Computed values

[DFT (r2SCAN)] non-crystalline InGaZnO4 formed by cooling at 3 kelvin per picosecond, O atom (bonded to 1 In, 1 Ga and 1 Zn; 2.71 Å from the defect) at an O vacancy holding one H (charge +1; as H on metal; the missing O was bonded to 2 In, 1 Ga and 1 Zn; nearest metals Ga at 1.6 Å, Zn at 2.0 Å, In at 2.2 Å, In at 2.6 Å and Zn at 3.3 Å) (remark: such values missed their lab check; a learned potential made the glass): quadrupole coupling C_Q of ¹⁷O = 5.14 MHz, field-gradient asymmetry η = 0.82
[DFT-PBEsol] (La, P) co-doped rutile TiO2 with 1 La and 1 P on Ti sites in 8 formula units, lowest-energy arrangement identified, unstressed, P1, a ≤ b in the ideal rutile setting, single-domain constant-strain response at 0 K (remark: the same calculation in r2SCAN+rVV10 missed its lab check; the rutile cell is partly reconstructed; undoped rutile TiO2 comes out much too soft): permittivity between fields of ±1 MV/cm (along c) = 27.3, polarization induced by 1 MV/cm (along c, in the stiffer sense) = 2.32 μC/cm², energy density stored at 1 MV/cm (along c, in the stiffer sense) = 1.16 J/cm³, polarization induced by 1 MV/cm (along c, in the softer sense) = 2.33 μC/cm², energy density stored at 1 MV/cm (along c, in the softer sense) = 1.16 J/cm³
[r²SCAN+rVV10] W adatom adsorbed above the outer Se atomic plane of free-standing monolayer Janus 2H-WSSe (remark: the same atoms are lower as another defect; such values missed their lab check): transition level above valence band (+1/0) = 0.31 eV, transition level below conduction band (+1/0) = 1.54 eV, transition level relative to the vacuum level (+1/0) = -5.36 eV, transition level above valence band (0/-1) = 2.08 eV, transition level below conduction band (0/-1) = -0.23 eV, transition level relative to the vacuum level (0/-1) = -3.58 eV
[PBEsol on r²SCAN geometries] AlAs (space group F-43m), slip by 1/2[1-10] on (111), in the glide set (remark: not checked against measurements): unstable stacking fault energy (relaxed only along the normal) = 3644 mJ/m²
[r²SCAN on r²SCAN+rVV10 geometries] bare, unpassivated (110) RuAl, surface Al atom (bonded to 6 Ru and Al, and to 2 F of the adsorbate; 0.2 Å above the adsorbate-free surface's top heavy atom) beside reacted WF6 (split into F4W (on Al and Ru) and 2 × F (on Al and Ru)), coverage 1.00 × 10¹⁴ cm⁻² (remark: other products may be lower): Bader charge of Al (ground state) = 2.10 e, Bader charge of Al (with the core hole, counting its charge) = 1.17 e
[r²SCAN+rVV10] layered hexagonal (held flat) AlN with Sc on 41.7% of the cation sites, clamped to the wurtzite phase's (0001) plane at +3% biaxial strain, one quasi-random Al28Sc20N48 cell: volume per cation site = 21.96 Å³, c/a ratio = 1.282, mean in-plane stress (positive if tensile) = -7.1 GPa
[harmonic transition-state theory on r²SCAN+rVV10//rev-vdW-DF2] surface reaction SiN(CH3)2_ads → N(CH3)2_ads + Si_ads on single-crystal W(110) (remark: the same calculation in rev-vdW-DF2 missed its lab check on barriers): log10 of the forward rate constant in s⁻¹ (200 °C) = 6.3, log10 of the forward rate constant in s⁻¹ (300 °C) = 7.3, log10 of the forward rate constant in s⁻¹ (400 °C) = 8.0, log10 of the backward rate constant in s⁻¹ (300 °C, per site at unit coverages) = 4.9
[RPBE on rescaled PBEsol geometries] Ru(20-21) slab (space group P63/mmc), vicinal, unreconstructed, terrace plane: (10-11), terrace termination: short d12, edge termination: 2nd lowest PBEsol energy, min. CN: 6 (Ru) (remark: not checked against measurements): surface energy = 3.05 J/m²
[r²SCAN+rVV10] wurtzite Zn0.67Mg0.33O with Hf on 4.17% of the cation sites and compensating vacancies on 4.17% of the cation sites, stress-free, one quasi-random Zn28Mg16Hf2O48 cell, single domain (remark: not checked against measurements): piezoelectric constant e33 = 1.90 C/m², piezoelectric constant e31 = -0.50 C/m², piezoelectric constant e15 = -0.37 C/m², piezoelectric constant e31,f of a clamped film = -2.14 C/m²
[DFT (r2SCAN)] interstitial Mo solute atom in amorphous Si:H with c_H = 10 at.%, q = +2 e, Fermi level in mid-gap, arithmetic mean over the global-minimum sites of the cells (remark: not checked against measurements; a learned potential made the glass; charge or spin leaves the guest in some cells; the glass settled further in some cells): solution energy (against bulk Mo) = 1.04 eV, solution energy (against a free Mo atom) = -4.58 eV
[HSE06 on r²SCAN+rVV10 geometries] a free-standing (001) film of 5 cation layers cut from polar orthorhombic (Pca21) Hf0.5Zr0.5O2, polar axis c, Hf and Zr in alternate planes, bare, faces named by its polarization as cut (remark: not checked against measurements): energy of the crystal that it was cut from relative to the bulk monoclinic (P21/c) phase = 67.1 meV per cation
[r²SCAN+rVV10] organosilicate glass (SiCOH) with CH2 as a quarter of its bridges (modelled as Si32C16O48H32), reaction Si-O + H2O → Si-OH + H-O of one molecule with one Si-O bond, at one 1.63 Å bond picked as typical, with the attacked Si bonded to 4 O, and the leaving O to 2 Si at an angle of 144° to the bond, at the transition state (remark: the glass is a bond-switching model): Bader charge of the attacked Si = 3.26 e, Bader charge of the leaving O = -1.53 e, Bader charge of the molecule's O = -1.44 e, Bader charge of the transferred H = 0.67 e